First-principles data

GaAlSe3 (C2/m, No. 12), free-standing 2D crystal, 1 layer; GAM; electron affinity: 4.15 eV
MgPd5Al4 (P4/mmm, No. 123), (101) slab, 8.9 Å film; PET-MAD-S 1.6 (machine-learned potential); surface energy: 1.84 J/m²
Ba3In2WO9 (P-3m1, No. 164), In_Ba^{×} (site 2 of 2), 45-atom cell, from the pure elements; DFT-HSE06 (remark: doubtful: it includes the strain energy of another functional's geometry); formation energy: 5.03 eV
Ta2WSi2 (P4/mbm, No. 127), (100) slab, 13.1 Å film; DFT-PBEsol; work function: 4.54 eV
CrTiCN (P4mm, No. 99), (100) slab, 10.3 Å film; DFT-PBEsol; density of states within about 0.2 eV of the Fermi level: 0.550 states/eV per atom; spin polarisation near the Fermi level: 16.89 %; largest spin moment on one atom: 2.083 μB
MoCr4Pt (F-43m, No. 216), Mo_Pt^{×}, 24-atom cell; DFT-r2SCAN; mean outward shift of the defect site's first shell of neighbours: 0.007 Å; largest shift of a host atom: 0.018 Å
VWTaC3 (P3m1, No. 156); DFT-r2SCAN; calculated band gap: 0.00 eV
AgSbTe2 (Fd-3m), (110) surface, 6.0 Å film; DFT-HSE06 (remark: doubtful: it includes the strain energy of another functional's geometry); surface energy: 0.10 J/m²